Calculated properties

Calculations on BaSrZr2O6 in Pmm2 (+3% uniaxial strain along [001]) with PBEsol0 yield a computed min. direct gap of 6.031 eV.